[HSE06] wolframite-type zinc tungstate, +2% biaxial strain parallel to (010): maximum first-shell bond length around oxygen = 2.127 Å, strain perpendicular to the (010) plane = -1.999 %